DFT results

Crystal; Case; Theory; Remark; Electron affinity [eV]
Ge2MoCrTe6; nanosheet; DFT (PBE); -; 4.80
ordered W0.5Mo0.5S2; nanosheet, ε_biax = +1% in plane; DFT (PBE); -; 4.25
Ga6Se5S; nanosheet; DFT (PBEsol); doubtful; 3.79
Hf2ZrS4Se2; sheet; DFT (PBE); -; 5.10
ordered PbSnI3.5Br0.5; nanosheet, ε_biax = +4% in plane; DFT (PBEsol); doubtful; 4.23
nickel dibromide (NiBr2); nanosheet, uniaxial strain εyy = -2%, y in-plane and ⊥ shortest lattice vector; DFT (PBEsol); -; 5.14
ordered W0.5Mo0.5Se2; nanosheet, uniaxial strain εyy = +2.4%, y in-plane and ⊥ shortest lattice vector; LAK; -; 3.74
Bi2Sb4Se3Te6; nanosheet, ε_biax = +2% in plane; DFT (PBE); -; 4.75
WMo2S4TeSe; nanosheet, ε_biax = -1.5% in plane; PBE0@PBE; doubtful; 2.87
hafnium nitride bromide (HfNBr); nanosheet, ε_biax = +2% in plane; DFT (PBE); -; 4.23
MoSeTe; nanosheet, uniaxially strained in-plane by +2.4%, normal to a shortest lattice vector, remaining dimensions unchanged; DFT (PBE); -; 4.00
zirconium diselenide (ZrSe2); nanosheet; r2SCAN meta-GGA; -; 5.11
Bi3SbTe6; nanosheet, ε_biax = +1.6% in plane; MS2; -; 4.61
As4P3Br3; sheet, -2.4% uniaxial strain along a shortest lattice vector; HSE06@PBE; doubtful; 4.08
ordered Sn0.5Ge0.5Se1.25S0.75; nanosheet; DFT (PBE); doubtful; 5.39
BiInBr6; nanosheet; DFT (PBE); -; 4.11
ordered GeTe0.75S0.25; nanosheet, ε_biax = +0.8% in plane; PBE0@PBE; -; 2.92
ordered In0.5Ga0.5S; nanosheet; HSE06@PBE; doubtful; 4.42
InGaSe2; sheet; DFT (PBEsol); doubtful; 4.39
ordered PbS0.5Se0.5; nanosheet, uniaxial strain εxx = +1%, x ∥ shortest lattice vector; vdW-DF-cx; doubtful; 3.22
HfPtS4; sheet, +0.5% biaxial strain in its plane; RPBE; -; 5.18
ordered HfS0.5Se1.5; nanosheet; SCAN; -; 5.05
BiAsSe2Te; nanosheet; HSE06@PBE; -; 4.78
BiAsS3; nanosheet, lattice parameters set to BiSbS3 values; PBE+D3(BJ); -; 5.03
tin monotelluride (SnTe); nanosheet; r2SCAN meta-GGA; -; 3.26
HfSeTe; nanosheet; HSE06 hybrid DFT; -; 4.82
Sn2NBr; nanosheet, uniaxial strain εyy = +1.6%, y in-plane and ⊥ shortest lattice vector; r2SCAN meta-GGA; -; 4.76
stannous oxide (SnO); nanosheet, ε_biax = +1% in plane; DFT-LDA; -; 2.81
Al3TeSeS; sheet; r2SCAN meta-GGA; -; 3.75
Mg2H2O3; nanosheet, ε_biax = +0.75% in plane; DFT (PBEsol); -; 1.03
ordered Sb2S1.5Se0.5Te; nanosheet, uniaxial strain εyy = -1.2%, y in-plane and ⊥ shortest lattice vector; PBE+D3(BJ); doubtful; 4.38
ordered Sn0.5Ge0.5Bi2Te4; nanosheet, uniaxial strain εyy = +1.5%, y in-plane and ⊥ shortest lattice vector; HSE06@PBE; -; 4.27